Relaxed structures from a DFT study of interstitial H near the interface of HfSiO4 on Si(001)

They can include metastable forms and reference structures, such as a clean host or a free molecule. Learned potentials proposed many of the starting structures, and made any amorphous part.

A periodic cell (H5Hf19O88Si123, charge -1), relaxed in r2SCAN:
235
Lattice="10.8885 0 0 0 10.8885 0 -1.2979 0.0441 32.6726" pbc="T T T"
O 9.255 1.426 0.135
O 1.212 3.937 0.057
O 3.598 6.814 0.066
Si 0.26 5.225 0.447
Si 4.835 5.772 0.426
Si 5.634 10.244 0.429
Si 8.115 2.5 0.628
Si 7.44 8.648 0.613
Si 10.36 0.345 0.682
Si 2.288 2.884 0.739
Si 2.558 7.926 0.717
Si 9.337 4.182 1.726
Si 6.487 1.236 1.755
Si 6.459 6.872 1.784
Si 3.851 9.53 1.843
Si 3.853 4.149 1.894
Si 9.197 9.567 1.872
Si 1.049 1.413 2.037
Si 1.111 6.727 2.053
Si 5.196 2.682 3.143
Si 7.894 5.487 3.082
Si 10.563 8.171 3.216
Si 2.473 10.884 3.222
Si 7.861 0.022 3.271
Si 10.586 2.844 3.284
Si 5.131 8.148 3.271
Si 2.512 5.426 3.377
Si 6.567 4.084 4.492
Si 3.81 1.383 4.571
Si 9.228 1.423 4.595
Si 9.195 6.815 4.56
Si 1.084 9.524 4.563
Si 6.505 9.529 4.614
Si 1.086 4.1 4.679
Si 3.829 6.825 4.689
Si 10.615 0.03 5.914
Si 7.88 2.765 5.948
Si 5.22 5.424 5.939
Si 5.147 0.018 5.953
Si 2.446 2.706 5.979
Si 10.579 5.486 5.955
Si 2.428 8.194 5.978
Si 7.866 8.164 5.962
Si 1.075 1.353 7.336
Si 6.518 1.386 7.293
Si 3.824 4.09 7.299
Si 9.241 4.111 7.33
Si 1.058 6.834 7.313
Si 6.531 6.795 7.346
Si 9.252 9.549 7.279
Si 3.789 9.555 7.34
Si 2.442 5.464 8.637
Si 7.876 10.898 8.638
Si -0.288 2.736 8.684
Si 5.17 2.734 8.664
Si 7.892 5.451 8.719
Si -0.286 8.199 8.662
Si 5.149 8.171 8.69
Si 2.43 10.898 8.717
Si 3.823 1.389 10.035
Si 9.207 1.364 10.022
Si 1.104 4.111 10.018
Si 3.766 6.811 10.046
Si 9.26 6.847 10.039
Si 6.533 9.543 10.035
Si 6.506 4.079 10.059
Si 1.062 9.52 10.062
Si 5.169 0.019 11.398
Si 7.839 2.688 11.419
Si 2.49 2.775 11.38
Si -0.25 5.487 11.372
Si 5.137 5.454 11.398
Si 2.42 8.164 11.443
Si 7.889 8.182 11.408
Si -0.328 10.889 11.373
Si 1.1 1.371 12.62
Si 9.244 4.105 12.651
Si 6.499 6.815 12.739
Si 3.825 4.11 12.827
Si 1.067 6.802 12.837
Si 3.821 9.546 12.757
Si 9.221 9.552 12.797
Si 6.476 1.342 12.854
Si -0.236 2.749 13.914
Si 2.401 0.036 14.026
Si 7.847 5.387 14.026
Si 5.182 8.202 14.139
Si 2.478 5.469 14.211
Si -0.333 8.181 14.171
Si 7.836 10.849 14.22
Si 5.134 2.728 14.254
Si 9.303 1.454 15.283
Si 1.039 4.04 15.402
Si 9.068 6.82 15.413
Si 1.123 9.552 15.436
Si 3.64 1.371 15.526
Si 6.599 4.066 15.568
Si 3.857 6.864 15.559
H 3.771 9.539 15.701
Si 6.492 9.486 15.689
Si -0.155 0.202 16.601
Si -0.508 5.314 16.563
Si 5.62 5.859 16.71
Si 8.357 2.976 16.783
Si 2.896 8.674 16.767
Si 1.992 2.456 16.877
Si 7.311 7.542 16.878
Si 4.845 10.756 16.856
O 9.359 4.213 17.237
O 0.882 1.282 17.358
O 0.312 6.198 17.648
H 9.937 10.381 17.633
O 3.951 9.665 17.838
O 5.343 0.896 18.088
O 8.213 2.064 18.1
H 5.266 5.494 18.105
O 2.136 8.246 18.24
O 2.353 3.001 18.36
O 7.642 7.544 18.491
Hf 0.64 7.241 19.237
Si 4.783 1.041 19.59
O 3.15 0.696 19.669
O -0.296 0.492 19.843
O 9.932 8.595 19.753
Hf 8.854 1.764 19.949
Hf 3.226 9.431 19.851
Hf 1.524 2.117 19.978
O 9.825 5.92 19.994
O -0.117 3.285 20.141
O 5.096 2.484 20.237
O 4.161 7.757 20.213
O 7.541 0.416 20.303
O 4.322 5.081 20.272
O 1.93 6.285 20.312
Hf 8.277 7.317 20.342
O 1.287 9.261 20.316
O 8.33 3.674 20.453
Si -0.21 9.874 20.493
O 5.219 10.58 20.461
Si 9.725 4.429 20.706
Si 3.484 6.383 20.779
Si 4.237 3.644 21.01
O 2.696 3.201 21.099
O 7.606 9.011 21.256
Si 6.631 10.39 21.42
O 7.068 6.246 21.648
O 1.382 0.985 21.914
O 9.34 1.689 22.119
O 3.173 9.794 22.083
O -0.612 9.928 22.058
O 9.971 4.763 22.286
O 3.552 6.543 22.371
O 9.3 7.393 22.356
O 4.907 3.907 22.502
O 6.918 0.583 22.648
O 5.742 9.262 22.592
Si 2.668 0.325 22.727
O 3.834 1.387 22.934
Si 8.017 1.686 23.122
Si 9.664 6.059 23.217
Hf 7.339 8.028 23.169
Hf -0.182 0.419 23.304
Hf 6.561 5.074 23.299
Hf 4.109 8.215 23.281
O 7.319 3.119 23.376
O 5.733 6.977 23.864
O 2.061 8.022 24.024
O 1.853 0.044 24.121
O 8.255 5.907 24.051
Hf 4.606 2.703 24.189
O 0.041 6.195 24.194
O 8.897 1.006 24.356
O 7.837 9.14 24.665
Si 1.34 6.837 24.884
O 5.697 1.313 25.012
O -0.232 10.033 24.954
O 3.981 9.202 25.15
O 5.639 4.411 25.176
O 2.444 5.689 25.223
O 3.038 3.137 25.323
Hf 1.743 9.449 25.71
Hf 8.861 10.327 25.781
Si 2.542 4.404 26.201
O 0.964 7.696 26.207
Si 5.917 1.103 26.573
Si 4.54 9.266 26.672
O 7.451 0.684 26.923
O 1.083 4.276 26.93
O -1.047 1.186 26.953
O 5.667 8.165 27.058
O 5.068 10.73 27.067
Hf 5.723 4.428 27.196
O 1.214 10.625 27.232
O 5.628 2.498 27.304
O 3.598 4.622 27.448
O 8.99 9.188 27.405
O 3.179 9.1 27.52
O 7.64 4.717 27.732
Si 0.216 0.777 27.819
O 1.141 2.017 28.395
O 5.206 6.146 28.644
Si 5.814 7.654 28.615
Hf 8.416 1.097 28.674
Hf 0.612 4.096 28.774
O 9.582 3.211 28.888
Si 8.484 8.898 28.9
Si 8.657 4.602 28.983
O 7.398 7.682 28.993
O 3.551 0.847 29.055
O -0.912 5.615 29.054
O -0.581 0.306 29.187
O 7.849 10.269 29.472
Si 2.323 1.697 29.572
O 5.258 3.806 29.553
O 1.63 5.718 29.636
O 4.921 8.569 29.585
Hf 3.358 9.774 29.642
Hf 3.695 5.046 29.688
O 7.187 2.078 29.785
O -1.075 8.511 29.817
O 2.42 3.31 29.889
O 1.626 8.772 29.919
O 7.734 4.556 30.328
Si 6.56 3.403 30.429
Hf 0.188 7.016 30.389
O 1.589 0.671 30.603
Hf 0.208 10.101 30.734
O 3.987 5.391 31.581
O 3.856 10.257 31.55
O -0.939 6.099 31.716
H 6.57 8.287 31.917
O 6.126 3.194 31.964
O -1.03 10.79 32.041
O 0.412 8.425 32.053
H 1.694 2.224 32.321

A periodic cell (H5Hf19O88Si123, net moment 1 μB), relaxed in r2SCAN:
235
Lattice="10.8885 0 0 0 10.8885 0 -1.2979 0.0441 32.6726" pbc="T T T"
O 9.249 1.425 0.136
O 1.203 3.936 0.058
O 3.598 6.813 0.072
Si 0.255 5.229 0.441
Si 4.833 5.771 0.424
Si 5.63 10.244 0.427
Si 8.11 2.5 0.623
Si 7.436 8.647 0.608
Si 10.356 0.344 0.677
Si 2.281 2.883 0.734
Si 2.555 7.926 0.715
Si 9.333 4.182 1.72
Si 6.483 1.236 1.751
Si 6.456 6.871 1.781
Si 3.848 9.529 1.842
Si 3.848 4.147 1.888
Si 9.192 9.566 1.867
Si 1.044 1.412 2.034
Si 1.107 6.726 2.049
Si 5.19 2.68 3.137
Si 7.889 5.485 3.076
Si 10.557 8.169 3.209
Si 2.467 10.882 3.217
Si 7.855 0.021 3.265
Si 10.58 2.844 3.278
Si 5.127 8.147 3.267
Si 2.506 5.423 3.371
Si 6.561 4.082 4.483
Si 3.804 1.381 4.564
Si 9.222 1.421 4.586
Si 9.19 6.813 4.553
Si 1.078 9.522 4.555
Si 6.5 9.527 4.607
Si 1.08 4.098 4.673
Si 3.823 6.822 4.681
Si 5.141 0.016 5.947
Si 10.608 0.027 5.907
Si 7.872 2.763 5.942
Si 5.214 5.421 5.932
Si 10.572 5.484 5.95
Si 2.44 2.704 5.973
Si 2.421 8.191 5.97
Si 7.86 8.162 5.955
Si 1.068 1.349 7.325
Si 6.51 1.384 7.284
Si 3.817 4.087 7.289
Si 9.234 4.107 7.32
Si 1.051 6.832 7.304
Si 6.525 6.792 7.335
Si 9.244 9.546 7.27
Si 3.782 9.552 7.329
Si 2.437 5.462 8.631
Si 7.868 10.894 8.632
Si -0.295 2.731 8.678
Si 5.162 2.732 8.661
Si 7.885 5.447 8.713
Si -0.295 8.197 8.657
Si 5.142 8.167 8.683
Si 2.422 10.894 8.71
Si 3.814 1.383 10.025
Si 9.2 1.359 10.011
Si 1.098 4.107 10.006
Si 6.5 4.076 10.05
Si 3.762 6.808 10.036
Si 9.251 6.843 10.029
Si 6.523 9.54 10.022
Si 1.058 9.515 10.052
Si 7.833 2.682 11.415
Si 2.48 2.772 11.379
Si 5.131 5.45 11.399
Si -0.255 5.483 11.367
Si 2.416 8.161 11.44
Si 7.877 8.176 11.405
Si -0.337 10.882 11.37
Si 5.159 10.902 11.396
Si 1.089 1.366 12.611
Si 9.233 4.107 12.638
Si 6.484 6.819 12.737
Si 6.467 1.339 12.843
Si 3.818 4.105 12.82
Si 1.063 6.796 12.825
Si 3.812 9.543 12.75
Si 9.208 9.544 12.785
Si -0.249 2.747 13.922
Si 2.387 0.033 14.034
Si 7.839 5.383 14.033
Si 2.475 5.469 14.213
Si -0.341 8.171 14.165
Si 5.165 8.204 14.159
Si 7.822 10.84 14.214
Si 5.128 2.723 14.256
Si 9.29 1.436 15.269
Si 1.046 4.031 15.39
Si 9.064 6.817 15.405
Si 1.111 9.534 15.423
Si 3.64 1.365 15.518
Si 6.595 4.059 15.566
Si 3.85 6.854 15.571
H 3.741 9.536 15.692
Si 6.494 9.481 15.691
Si -0.174 0.179 16.592
Si -0.499 5.311 16.574
Si 5.616 5.844 16.723
Si 8.36 2.96 16.792
Si 2.89 8.675 16.778
Si 1.981 2.441 16.89
Si 7.312 7.529 16.897
Si 4.853 10.763 16.879
O 9.366 4.202 17.218
O 0.87 1.264 17.31
O 0.314 6.205 17.642
H 9.927 10.369 17.636
O 3.951 9.67 17.833
O 5.349 0.904 18.096
O 8.225 2.05 18.101
H 5.264 5.469 18.114
O 2.122 8.262 18.235
O 2.333 2.983 18.365
O 7.649 7.539 18.497
Hf 0.641 7.242 19.25
Si 4.791 1.047 19.605
O 3.158 0.704 19.672
O -0.281 0.49 19.843
O 9.937 8.598 19.756
Hf 3.232 9.439 19.873
Hf 8.866 1.758 19.967
Hf 1.535 2.126 20.031
O 9.837 5.921 19.994
O 5.108 2.491 20.242
O -0.104 3.29 20.155
O 4.172 7.759 20.171
O 7.546 0.415 20.306
O 4.343 5.085 20.269
O 1.949 6.285 20.296
O 1.293 9.248 20.328
O 8.34 3.673 20.439
Hf 8.282 7.316 20.365
Si -0.202 9.873 20.502
O 5.226 10.583 20.466
Si 9.73 4.432 20.712
Si 3.504 6.392 20.764
Si 4.261 3.656 21.023
O 2.715 3.221 21.116
O 7.614 9.014 21.263
Si 6.638 10.392 21.432
O 7.078 6.247 21.655
O 1.396 0.987 21.921
O 9.35 1.689 22.117
O 3.184 9.796 22.083
O -0.603 9.933 22.065
O 9.965 4.765 22.291
O 3.571 6.567 22.352
O 9.311 7.396 22.353
O 4.924 3.915 22.512
O 5.749 9.268 22.597
Si 2.682 0.325 22.738
O 6.928 0.593 22.652
O 3.845 1.391 22.933
Si 8.031 1.691 23.127
Si 9.674 6.066 23.223
Hf 7.348 8.032 23.183
Hf -0.171 0.416 23.322
Hf 6.575 5.071 23.324
Hf 4.124 8.217 23.301
O 7.347 3.131 23.379
O 5.742 6.983 23.875
O 2.078 8.024 24.03
O 1.864 0.044 24.128
O 8.266 5.927 24.061
Hf 4.603 2.709 24.202
O 0.058 6.199 24.186
O 8.912 1.01 24.358
O 7.843 9.154 24.666
Si 1.353 6.838 24.887
O 5.701 1.321 25.014
O -0.224 10.033 24.961
O 5.645 4.412 25.178
O 2.456 5.688 25.222
O 3.99 9.213 25.158
O 3.035 3.136 25.331
Hf 1.753 9.447 25.725
Hf 8.869 10.332 25.793
Si 2.542 4.407 26.206
O 0.974 7.694 26.211
Si 5.922 1.109 26.577
Si 4.549 9.273 26.68
O 7.457 0.691 26.923
O 1.081 4.284 26.93
O -1.042 1.186 26.953
O 5.674 8.173 27.065
O 5.073 10.739 27.073
Hf 5.726 4.434 27.207
O 1.214 10.621 27.244
O 5.633 2.504 27.305
O 8.989 9.186 27.407
O 3.598 4.623 27.452
O 3.183 9.105 27.522
O 7.641 4.724 27.738
Si 0.218 0.781 27.823
O 1.146 2.021 28.392
O 5.203 6.153 28.647
Si 5.814 7.66 28.622
Hf 8.417 1.106 28.677
Hf 0.613 4.1 28.774
O 9.583 3.216 28.89
Si 8.483 8.902 28.904
Si 8.66 4.608 28.988
O 7.397 7.687 29.004
O 3.555 0.852 29.055
O -0.91 5.621 29.057
O -0.582 0.316 29.191
O 5.262 3.814 29.549
O 7.85 10.276 29.472
Si 2.326 1.701 29.571
O 1.632 5.722 29.637
O 4.92 8.576 29.589
Hf 3.355 9.78 29.641
Hf 3.693 5.051 29.687
O 7.187 2.082 29.79
O -1.074 8.517 29.818
O 2.421 3.313 29.891
O 1.624 8.772 29.919
O 7.737 4.56 30.333
Si 6.56 3.408 30.429
Hf 0.188 7.021 30.383
O 1.592 0.671 30.6
Hf 0.209 10.104 30.732
O 3.988 5.39 31.584
O 3.851 10.261 31.554
O -0.941 6.105 31.715
H 6.566 8.284 31.915
O 6.121 3.198 31.963
O -1.03 10.79 32.042
O 0.412 8.428 32.054
H 1.682 2.222 32.314

A periodic cell (H5Hf19O88Si123, charge +1), relaxed in r2SCAN:
235
Lattice="10.8885 0 0 0 10.8885 0 -1.2979 0.0441 32.6726" pbc="T T T"
O 9.242 1.442 0.134
O 1.205 3.948 0.056
O 3.594 6.827 0.065
Si 0.251 5.234 0.447
Si 4.827 5.784 0.43
Si 5.63 10.257 0.443
Si 8.101 2.514 0.624
Si 7.435 8.662 0.613
Si 10.347 0.361 0.68
Si 2.281 2.895 0.735
Si 2.552 7.935 0.719
Si 9.328 4.194 1.721
Si 6.481 1.25 1.759
Si 6.453 6.886 1.783
Si 3.844 9.541 1.846
Si 3.845 4.161 1.893
Si 9.191 9.581 1.871
Si 1.042 1.425 2.032
Si 1.105 6.736 2.053
Si 5.191 2.698 3.139
Si 7.889 5.502 3.076
Si 2.466 0.01 3.217
Si 10.56 8.185 3.21
Si 7.857 0.036 3.269
Si 10.58 2.858 3.277
Si 5.127 8.162 3.271
Si 2.507 5.438 3.375
Si 6.564 4.099 4.484
Si 3.805 1.399 4.562
Si 9.226 1.436 4.589
Si 9.192 6.83 4.552
Si 1.081 9.537 4.556
Si 6.502 9.544 4.61
Si 1.08 4.113 4.673
Si 3.824 6.839 4.686
Si 5.144 0.039 5.942
Si 10.614 0.044 5.904
Si 7.878 2.782 5.939
Si 5.219 5.44 5.929
Si 10.576 5.502 5.945
Si 2.444 2.722 5.97
Si 2.424 8.21 5.972
Si 7.865 8.179 5.953
Si 1.074 1.367 7.323
Si 6.515 1.406 7.283
Si 3.822 4.108 7.286
Si 9.24 4.127 7.317
Si 1.052 6.85 7.305
Si 6.532 6.81 7.334
Si 3.79 9.575 7.325
Si 9.253 9.563 7.267
Si 7.878 0.027 8.618
Si 2.443 5.482 8.622
Si 2.432 0.026 8.701
Si -0.287 2.752 8.666
Si 5.172 2.76 8.653
Si 7.895 5.469 8.706
Si -0.292 8.213 8.656
Si 5.155 8.194 8.669
Si 3.826 1.409 10.014
Si 9.208 1.38 9.999
Si 1.104 4.127 9.999
Si 3.772 6.839 10.02
Si 9.255 6.86 10.037
Si 1.068 9.534 10.045
Si 6.546 9.556 10.016
Si 6.513 4.103 10.05
Si -0.332 10.898 11.344
Si 5.186 0.042 11.362
Si 7.853 2.708 11.402
Si 2.493 2.794 11.356
Si -0.249 5.497 11.359
Si 5.148 5.501 11.375
Si 2.425 8.176 11.425
Si 7.887 8.2 11.412
Si 1.07 1.406 12.581
Si 9.243 4.128 12.647
Si 3.838 9.577 12.713
Si 6.485 1.356 12.824
Si 3.821 4.165 12.778
Si 1.071 6.814 12.816
Si 6.492 6.847 12.761
Si 9.237 9.564 12.788
Si 2.389 0.053 13.947
Si -0.239 2.764 13.915
Si 7.855 5.408 14.031
Si 5.181 2.819 14.173
Si 2.474 5.485 14.195
Si -0.31 8.185 14.16
Si 5.154 8.247 14.154
Si 7.867 10.885 14.197
Si 9.333 1.45 15.295
Si 3.532 1.578 15.328
Si 1.073 4.022 15.402
Si 9.137 6.785 15.421
Si 1.168 9.573 15.405
Si 6.622 4.076 15.576
Si 3.86 6.856 15.567
Si 6.66 9.387 15.657
H 4.537 0.44 15.788
Si -0.129 0.183 16.61
Si -0.467 5.277 16.595
Si 5.631 5.853 16.726
Si 8.372 2.953 16.803
Si 2.732 8.504 16.837
Si 1.982 2.455 16.933
Si 7.388 7.453 16.9
Si 5.149 10.528 17.002
O 9.379 4.187 17.254
O 0.896 1.266 17.377
O 3.904 9.585 17.52
H 9.978 10.325 17.625
O 0.345 6.169 17.677
O 5.347 0.796 18.11
O 8.201 2.022 18.1
H 5.261 5.493 18.117
O 2.037 8.256 18.293
O 2.374 2.974 18.4
O 7.647 7.505 18.511
Hf 0.569 7.161 19.326
O 3.136 0.619 19.608
Si 4.76 0.986 19.627
O 9.897 8.557 19.779
O -0.32 0.433 19.851
Hf 8.827 1.703 19.972
Hf 1.502 2.086 20.03
O 9.811 5.873 20.013
Hf 3.168 9.409 19.991
O 4.146 7.727 20.061
O 5.072 2.439 20.22
O -0.118 3.252 20.16
O 7.486 0.372 20.299
O 4.33 5.035 20.253
O 1.948 6.248 20.314
O 8.317 3.625 20.438
Hf 8.234 7.271 20.396
O 1.244 9.18 20.4
Si -0.253 9.827 20.535
O 5.185 10.523 20.48
Si 9.703 4.377 20.73
Si 3.519 6.366 20.729
Si 4.24 3.615 21.022
O 2.698 3.163 21.113
O 7.59 8.978 21.285
Si 6.612 10.35 21.46
O 7.036 6.212 21.668
O 1.385 0.934 21.9
O 9.322 1.651 22.104
O 3.162 9.76 22.087
O -0.656 9.902 22.092
O 9.938 4.718 22.305
O 3.626 6.583 22.305
O 9.291 7.349 22.351
O 4.905 3.87 22.508
O 5.726 9.235 22.617
O 6.905 0.568 22.657
Si 2.661 0.299 22.752
O 3.834 1.352 22.924
Si 8.016 1.663 23.13
Si 9.658 6.026 23.233
Hf 7.346 7.996 23.22
Hf -0.194 0.383 23.345
O 7.347 3.11 23.375
Hf 6.551 5.024 23.355
Hf 4.139 8.174 23.366
O 5.735 6.958 23.926
O 2.086 7.988 24.035
O 8.246 5.906 24.068
O 1.842 10.908 24.131
Hf 4.561 2.681 24.224
O 0.048 6.177 24.179
O 8.902 0.992 24.357
O 7.831 9.15 24.666
Si 1.344 6.811 24.89
O 5.668 1.298 25.023
O -0.244 10.01 24.968
O 5.613 4.375 25.17
O 2.444 5.656 25.21
O 3.976 9.219 25.178
O 2.994 3.103 25.34
Hf 1.747 9.421 25.755
Hf 8.856 10.319 25.821
Si 2.517 4.386 26.216
O 0.96 7.666 26.211
Si 5.905 1.096 26.589
Si 4.531 9.269 26.706
O 7.443 0.684 26.924
O -1.059 1.171 26.95
O 1.055 4.284 26.934
O 5.656 8.165 27.072
O 5.059 10.73 27.099
Hf 5.703 4.425 27.233
O 1.192 10.619 27.235
O 5.614 2.496 27.303
O 3.579 4.61 27.449
O 8.97 9.159 27.411
O 3.153 9.097 27.524
O 7.621 4.72 27.739
Si 0.203 0.779 27.827
O 1.131 2.02 28.392
O 5.178 6.148 28.648
Si 5.796 7.653 28.633
Hf 8.402 1.106 28.688
Hf 0.594 4.099 28.783
O 9.563 3.21 28.888
Si 8.466 8.89 28.916
Si 8.644 4.605 28.99
O 7.379 7.677 29.015
O 3.539 0.85 29.056
O -0.925 5.615 29.059
O -0.597 0.313 29.192
O 5.25 3.816 29.535
O 7.835 10.271 29.467
Si 2.312 1.7 29.573
O 1.617 5.721 29.639
O 4.9 8.574 29.59
Hf 3.67 5.051 29.703
Hf 3.344 9.787 29.674
O 7.164 2.08 29.789
O -1.088 8.516 29.826
O 2.405 3.313 29.893
O 1.613 8.776 29.928
O 7.72 4.558 30.332
Si 6.542 3.409 30.43
Hf 0.178 7.024 30.397
O 1.58 0.669 30.602
Hf 0.193 10.106 30.742
O 3.979 5.391 31.589
O 3.848 10.273 31.566
O -0.953 6.111 31.719
H 6.562 8.303 31.916
O 6.101 3.204 31.963
O -1.046 10.804 32.04
O 0.399 8.435 32.061
H 1.69 2.234 32.319

A periodic cell (H5Hf19O88Si123, charge +1), relaxed in r2SCAN:
235
Lattice="10.8885 0 0 0 10.8885 0 -1.2979 0.0441 32.6726" pbc="T T T"
O 9.242 1.451 0.136
O 1.202 3.957 0.056
O 3.593 6.833 0.066
Si 0.25 5.245 0.447
Si 4.827 5.792 0.435
Si 5.631 10.267 0.443
Si 8.101 2.522 0.628
Si 7.434 8.67 0.613
Si 10.348 0.37 0.679
Si 2.278 2.905 0.736
Si 2.554 7.944 0.723
Si 9.325 4.206 1.72
Si 6.479 1.261 1.758
Si 6.451 6.897 1.785
Si 3.843 9.552 1.845
Si 3.842 4.17 1.894
Si 9.19 9.591 1.869
Si 1.039 1.435 2.034
Si 1.103 6.746 2.053
Si 5.188 2.707 3.139
Si 7.886 5.511 3.075
Si 2.464 0.019 3.216
Si 10.556 8.195 3.208
Si 7.855 0.047 3.265
Si 10.577 2.87 3.275
Si 5.124 8.174 3.27
Si 2.504 5.449 3.374
Si 6.558 4.11 4.483
Si 9.187 6.842 4.55
Si 3.801 1.409 4.561
Si 9.221 1.449 4.585
Si 1.076 9.548 4.554
Si 6.498 9.558 4.604
Si 1.075 4.125 4.67
Si 3.819 6.85 4.682
Si 5.142 0.049 5.94
Si 10.608 0.057 5.899
Si 7.873 2.793 5.936
Si 5.212 5.451 5.926
Si 10.571 5.514 5.942
Si 7.858 8.193 5.946
Si 2.438 2.733 5.965
Si 2.418 8.22 5.968
Si 1.067 1.381 7.317
Si 6.511 1.418 7.28
Si 3.814 4.119 7.281
Si 9.233 4.141 7.313
Si 6.522 6.826 7.325
Si 1.047 6.861 7.301
Si 3.783 9.585 7.32
Si 9.244 9.577 7.26
Si 7.875 0.04 8.616
Si 5.164 2.772 8.646
Si 2.431 5.488 8.62
Si -0.3 8.229 8.644
Si 2.426 0.041 8.691
Si -0.293 2.767 8.662
Si 7.886 5.487 8.694
Si 5.141 8.201 8.667
Si 3.812 1.426 10.007
Si 9.206 1.396 9.996
Si 1.093 4.137 10.004
Si 6.499 4.126 10.034
Si 3.757 6.842 10.019
Si 9.249 6.875 10.022
Si 1.057 9.554 10.03
Si 6.531 9.571 10.005
Si -0.318 0.038 11.342
Si 5.169 0.055 11.35
Si 7.844 2.74 11.378
Si 2.482 2.804 11.364
Si -0.266 5.513 11.353
Si 5.124 5.494 11.379
Si 2.4 8.186 11.406
Si 7.878 8.213 11.39
Si 1.092 1.406 12.612
Si 9.237 4.136 12.645
Si 6.493 6.843 12.728
Si 3.802 9.589 12.688
Si 6.456 1.411 12.785
Si 3.811 4.153 12.804
Si 1.051 6.829 12.811
Si 9.233 9.582 12.752
Si -0.227 2.793 13.916
Si 2.416 0.061 13.992
Si 7.822 5.4 14.024
Si 7.891 0.081 14.108
Si -0.328 8.222 14.146
Si 5.136 8.238 14.085
Si 5.125 2.768 14.213
Si 2.453 5.5 14.192
Si 9.322 1.497 15.289
Si 1.049 4.064 15.424
Si 9.106 6.809 15.378
Si 1.138 9.588 15.404
Si 6.373 9.745 15.441
Si 3.61 1.44 15.482
Si 3.833 6.909 15.537
Si 6.585 4.058 15.568
Si -0.153 0.212 16.6
Si -0.501 5.318 16.585
H 7.045 8.814 16.577
Si 5.525 5.806 16.718
Si 8.351 2.981 16.814
Si 2.725 8.559 16.83
Si 4.823 10.882 16.816
Si 1.979 2.472 16.901
Si 7.408 7.201 16.993
O 9.324 4.248 17.247
O 0.868 1.296 17.356
O 3.862 9.663 17.478
H 9.943 10.36 17.612
O 0.287 6.227 17.668
O 5.361 0.831 18.113
O 8.225 2.048 18.112
H 5.127 5.449 18.1
O 2.076 8.238 18.291
O 2.372 2.975 18.382
O 7.697 7.307 18.563
Hf 0.599 7.166 19.334
O 3.168 0.63 19.626
Si 4.801 0.992 19.626
O -0.297 0.43 19.847
O 9.916 8.549 19.793
Hf 8.858 1.703 19.979
Hf 1.544 2.094 20.024
Hf 3.207 9.413 19.961
O 9.876 5.865 20.076
O 4.184 7.729 20.054
O -0.086 3.244 20.195
O 7.532 0.358 20.309
O 5.115 2.435 20.252
O 4.385 5.037 20.269
O 1.993 6.233 20.285
O 1.275 9.181 20.38
O 8.353 3.627 20.46
Hf 8.291 7.238 20.477
Si -0.224 9.827 20.532
O 5.22 10.524 20.482
Si 3.556 6.367 20.721
Si 9.742 4.364 20.776
Si 4.28 3.615 21.037
O 2.734 3.173 21.11
O 7.609 8.959 21.301
Si 6.64 10.343 21.462
O 7.07 6.196 21.714
O 1.404 0.936 21.9
O 9.345 1.645 22.11
O 3.183 9.755 22.075
O -0.622 9.893 22.091
O 3.638 6.592 22.298
O 9.951 4.702 22.357
O 9.313 7.339 22.406
O 4.924 3.872 22.533
O 5.743 9.233 22.628
Si 2.68 0.292 22.743
O 6.928 0.563 22.662
O 3.849 1.348 22.93
Si 8.038 1.657 23.135
Hf -0.17 0.379 23.344
Si 9.671 6.009 23.288
Hf 7.344 7.996 23.254
O 7.374 3.105 23.388
Hf 6.572 5.008 23.396
Hf 4.144 8.176 23.365
O 5.737 6.957 23.943
O 2.095 7.983 24.044
O 8.259 5.895 24.118
O 1.862 10.897 24.125
Hf 4.56 2.675 24.235
O 0.064 6.162 24.228
O 8.925 0.987 24.361
O 7.834 9.155 24.691
Si 1.365 6.81 24.914
O 5.678 1.301 25.032
O -0.225 10.008 24.973
O 5.622 4.365 25.191
O 2.472 5.659 25.228
O 3.986 9.221 25.182
O 2.995 3.1 25.355
Hf 1.762 9.426 25.759
Hf 8.878 10.324 25.829
Si 2.528 4.386 26.23
O 0.987 7.67 26.232
Si 5.921 1.095 26.596
Si 4.544 9.269 26.709
O 7.461 0.689 26.928
O 1.064 4.293 26.943
O -1.044 1.181 26.954
O 5.665 8.16 27.076
O 5.08 10.726 27.106
O 1.211 10.632 27.235
O 5.629 2.49 27.319
Hf 5.714 4.419 27.253
O 8.987 9.163 27.419
O 3.589 4.603 27.466
O 3.168 9.103 27.531
Si 0.219 0.788 27.83
O 7.632 4.721 27.751
O 1.144 2.028 28.398
Si 5.807 7.655 28.639
Hf 8.415 1.112 28.693
O 5.188 6.151 28.659
Hf 0.605 4.105 28.793
O 9.576 3.215 28.899
Si 8.477 8.896 28.922
Si 8.656 4.61 29.001
O 7.389 7.683 29.02
O 3.549 0.856 29.06
O -0.914 5.621 29.067
O -0.582 0.318 29.193
O 5.262 3.821 29.539
O 7.847 10.278 29.471
Si 2.323 1.707 29.581
O 1.629 5.728 29.647
O 4.911 8.579 29.595
Hf 3.679 5.056 29.711
Hf 3.354 9.791 29.673
O 7.178 2.085 29.797
O -1.078 8.523 29.832
O 2.416 3.318 29.904
O 1.622 8.783 29.932
O 7.732 4.563 30.343
Si 6.554 3.414 30.436
Hf 0.188 7.033 30.402
O 1.589 0.678 30.609
Hf 0.203 10.115 30.747
O 3.986 5.398 31.597
O 3.854 10.28 31.566
O -0.95 6.123 31.721
H 6.558 8.31 31.916
O 6.103 3.211 31.965
O -1.043 10.816 32.039
O 0.403 8.445 32.065
H 1.686 2.241 32.322
